{"compound": "amorphous In-Ga-Zn oxide (In:Ga:Zn = 3:1:1)", "system": "In atom (bonded to 5 O; to 6 O without the defect; 2.47 Å from the defect) at an O vacancy (charge +2; the missing O was bonded to 3 In and 1 Ga; nearest metals Ga at 2.1 Å, In at 2.5 Å, In at 2.5 Å, In at 2.7 Å and In at 3.3 Å)", "method": "r²SCAN", "remark": "such values missed their lab check, which had only other elements; a learned potential made the glass", "quadrupole coupling C_Q of ¹¹⁵In [MHz]": -193, "field-gradient asymmetry η": 0.57}
{"compound": "a parallel bilayer of MgCl2 on H-MoTe2 sliding from AbA BcA to AbA CaB stacking", "system": "sites lettered from the bottom, anions in capitals, strained to a common lattice", "method": "DFT-LDA", "remark": "not checked against measurements", "peak interlayer shear stress (out of AbA BcA stacking) [MPa]": 296}
{"compound": "amorphous mixed oxide of indium, gallium and zinc in the atomic proportions 1:4:1", "system": "O atom (bonded to 3 Ga and 1 Zn; 3.10 Å from the defect) at interstitial H (charge -1; as H on metal; nearest metals Zn at 1.6 Å, Ga at 1.8 Å, Ga at 2.7 Å, Ga at 3.4 Å and Ga at 3.4 Å)", "method": "HSE06 on r2SCAN geometries", "remark": "such values missed their lab check; a learned potential made the glass; usually not the lowest form at this charge; the sign means little, as η is near 1", "quadrupole coupling C_Q of ¹⁷O [MHz]": -2.52}
{"compound": "zinc-blende GeSi", "system": "Si vacancy (VSi), an ordered alloy, net spin 3 μB at charge -1 and 2 μB at charge -2", "method": "HISS + one-dimensional multiphonon theory with HSE06 coupling", "remark": "the spin is unsure; the carrier changes its orbital on the way; from an extrapolated curve; such values missed their lab check badly, and real capture can be far faster", "direct multiphonon capture cross-section at 300 K (electron capture at charge -1) [cm²]": 1.6e-16}
{"compound": "the gas-phase dissociative electron attachment e⁻ + CdH2 → CdH⁻ + H", "method": "CCSD(T)//ωB97X-D3(BJ)", "remark": "not checked against measurements", "thermochemical threshold energy at 0 K [eV]": 2.02}
{"compound": "alpha-quartz SiO2", "space_group": "P3221", "system": "vacancy of O, net spin 1 μB at charge +1 and 0 μB at charge 0, in a metastable form at charge 0", "method": "DD-r2SCAN", "remark": "one charge is never the lowest (negative U); such values missed their lab check", "vertical emission energy if radiative (electron capture at charge +1) [eV]": 2.08, "vertical photoionization energy (electron release from charge 0) [eV]": 5.28, "vertical emission energy if radiative (hole capture at charge 0) [eV]": 5.30, "vertical photoionization energy (hole release from charge +1) [eV]": 8.50}
{"compound": "aqueous [Ta(C2H4NO2)(OH)4]", "system": "octahedral, singlet, ligand bound by 1 O on N and 1 carbonyl O, protonated at amide N; ligand, in any protonation state: acetohydroxamate", "method": "B3LYP-D4/C-PCM with 12 explicit outer waters", "mean bond length from Ta to the ligand's O on N [Å]": 2.101, "mean bond length from Ta to the ligand's carbonyl O [Å]": 2.199, "mean bond length from Ta to hydroxide [Å]": 1.950, "number of hydrogen bonds donated to the outer waters": 4, "number of hydrogen bonds accepted from the outer waters": 5}
{"compound": "aqueous cleavage of the Si-P bond of SiH2(OH)-PH2 (a cluster model of phosphorus-doped silicon) by HF2⁻", "system": "3 further explicit waters, etchant at 1 mol/L, associative path", "method": "ωB97M-V/SMD//B3LYP-D4", "remark": "this method missed its lab check; the change with temperature is unreliable; rough, as its top isn't a saddle", "Gibbs energy barrier at 80 °C (largest rise from the reactants or any minimum reached first) [kJ/mol]": 59.1, "log10 of the Eyring rate per bond in s⁻¹ (80 °C, 1 mol/L of etchant)": 4.1}